Simulation summary

Formula, Space group, System, Theory, Computed minimum direct band gap [eV], experiment
lithium iodide (LiI), "Fm-3m, cubic", at 2 GPa, PBE0@PBE, 6.325, LiI (Fm-3m) at ambient pressure: band gap 6.0 eV
barium oxide (BaO), "P63/mmc, hexagonal", -, GGA-PBE, 2.303, "BaO (NaCl type, Fm-3m): smallest direct gap 3.98 eV (single crystal, 2 K, direct gap at X point)"
AsB2N, "P-4m2, tetragonal", -, HSE03, 0.569, -
LiF, Fm-3m, at 3 GPa, HSE06@PBE, 11.74, "LiF (Fm-3m) at ambient pressure: band gap 13.7 eV (single crystal, direct)"